{"compound": "manganese iron selenide (MnFeSe₂)", "space_group": "P4̄m2", "system": "temp. 300 K", "method": "r²SCAN+rVV10", "median speed (heat carriers along the best direction) [km/s]": 1.5, "median lifetime (heat carriers along the best direction) [ps]": 24}
{"compound": "BaAs₂O₆", "space_group": "C2/c", "system": "temp. 300 K", "method": "r2SCAN", "median speed (heat carriers along the best direction) [km/s]": 2.0, "median lifetime (heat carriers along the best direction) [ps]": 7.9}
{"compound": "Al₄GeO₈", "space_group": "C2/m", "system": "temp. 300 K", "method": "r2SCAN", "median speed (heat carriers along the worst direction) [km/s]": 3.1, "median lifetime (heat carriers along the worst direction) [ps]": 15}
{"compound": "Ba2Bi2O2S3", "space_group": "C2/m", "system": "at 300 K", "method": "r²SCAN+rVV10", "median speed (heat carriers along the best direction) [km/s]": 1.4, "median lifetime (heat carriers along the best direction) [ps]": 4.4}